We ran HSE06 on Ca$_2$Os$_2$Ge$_2$C (space group No. 12) and found that its theoretical band gap is 0.00 eV.
When yttrium aluminum sulfide (Y$_3$Al$_5$S$_{12}$) (space group No. 230) is calculated with HSE06, the theoretical band gap is 3.08 eV.
When bismuth fluoride (Bi$_2$F$_7$) (space group No. 11) is calculated with HSE06, the theoretical band gap is 2.80 eV.
When Ba$_2$HCl$_2$F (space group No. 129) is calculated with HSE06, the theoretical band gap is 4.87 eV.
When lanthanum tin hydride (LaSnH) (space group No. 63) is calculated with HSE06, the theoretical band gap is 0.00 eV.
We ran HSE06 on C$_{14}$H$_{14}$AgClN$_4$O$_6$ (space group No. 15) and found that its theoretical band gap is 3.61 eV.
We ran HSE06 on CaAg4Sb2 (space group R-3m) and found that its theoretical band gap is 0.00 eV.
We ran GW (G0W0 from r2SCAN) on MnInO3 (space group P63/mmc) and found that its theoretical band gap is 1.42 eV.
We ran r2SCAN+rVV10 on erbium cobalt antimonide (Er$_5$CoSb$_2$) (space group No. 62) (remark: 4f levels left out) and found that its theoretical band gap is 0.00 eV.
We ran HSE06 on Pd3V4Te16 (space group C2/m) and found that its theoretical band gap is 0.00 eV.
When C$_9$H$_9$CuNO$_2$S (space group No. 2) is calculated with HSE06, the theoretical band gap is 2.64 eV.
When C12H12N2Te2 (space group P-1) is calculated with HSE06, the theoretical band gap is 2.14 eV.
We ran HSE06 on rubidium thallium tin chloride (RbTlSnCl$_4$) (space group No. 107) and found that its theoretical band gap is 1.99 eV.
We ran r²SCAN on Sr10Mg5W3Mo2O30 (space group I4/m) and found that its theoretical band gap is 2.68 eV.
We ran r²SCAN on rubidium lanthanum fluoride (Rb$_3$LaF$_7$) (space group No. 8) and found that its theoretical band gap is 0.00 eV.
When TaNbWRu intermetallic (space group No. 216) is calculated with r²SCAN, the theoretical band gap is 0.00 eV.